Calculated properties

Formula, Symmetry, System, Method, Magnetic moment [μB/atom]
VPtTe4, "P2/m, No. 10", under biaxial strain of -1.5% in the (100) plane, DFT (LDA), 0.26
MnFeCo6, "P4/mmm, No. 123", -, optB86b-vdW, 1.24
PrAu2Al2, "P4/nmm, No. 129", -, DFT-PBEsol, 0.46
CsLiMnO3, "Cmcm, No. 63", -, DFT (r2SCAN), 0.00